Computed values

At the HISS level, Co2VGe2 (I4/mmm, tetragonal) (remark: doubtful: the cells may be in different spin or electronic states, so their differences needn't come from the stated change) shows a net magnetic moment of 0.6 μB per atom. According to MGGAC, the (100) facet of Sr2Ni3 (Immm, orthorhombic) (4.2 Å film) has a density of states within about 0.2 eV of the Fermi level of 1.374 states/eV per atom. According to HSE12s+SOC, ScTi2NbC4 (Imma, orthorhombic) has a density of states within about 0.4 eV of the Fermi level of 0.120 states/eV per atom. At the r2SCAN level, a cadmium atom occupying a thallium lattice site (8-fold site) in shandite-type Pd3Tl2S2 (1 in 8) shows a density of states within about 0.4 eV of the Fermi level of 0.473 states/eV per atom. According to PET-OMAD-S (machine-learned potential), a tin atom occupying an indium lattice site (site 1 of 3) in In5GaSb6 (Pmm2, orthorhombic) (1 in 20) has a substitution energy of 0.2 eV. According to HSE06, Sr2Ca2SnPb3Te8 (C2/m) has a formation energy of -1.1 eV per atom. According to r2SCAN, the (001) surface of Sr4IrPd (C2/c) (12.8 Å film) has a surface energy of 0.4 J/m². At the PBEsol level, the (100) facet of Sr3In2Sn2 (Immm, orthorhombic) (11.4 Å film) shows a density of states within about 0.2 eV of the Fermi level of 0.868 states/eV per atom. At the r²SCAN+SOC level, Sr substituting for Ca in CaPd2Sb (Pnma) (1 in 8) (remark: doubtful: it includes the strain energy of another functional's geometry) shows a substitution energy of 0.0 eV. According to HSE06, the (11-20) surface of BaSrPdAl (R3m) (4.4 Å film) has a computed band gap of 0.0 eV. According to WC, the (10-10) facet of MoBiF6 (R-3, rhombohedral) (4.9 Å film) (remark: doubtful: it includes the strain energy of another functional's geometry) has a surface energy of 0.3 J/m². At the r²SCAN+SOC level, a neutral vacancy on the scandium sublattice in LaScGa6 (P4/mmm, tetragonal) (32-atom cell, from the pure elements) shows a formation energy of 2.6 eV.